Simulation summary

Calculations on Sb3O4Cl in P2/c with r2SCAN yield a magnetic moment per atom of 0.0 Bohr magnetons per atom.
With r2SCAN, we obtain for Lu2OF4 in Pmma a magnetic moment per atom of 0.0 Bohr magnetons per atom.
Calculations on CaThGe3 (calcium thorium germanide) in Cmcm, No. 63 with r2SCAN yield a magnetic moment per atom of 0.0 Bohr magnetons per atom.
With r2SCAN, we obtain for SrCdClF3 in P4/nmm, No. 129 a magnetic moment per atom of 0.0 Bohr magnetons per atom.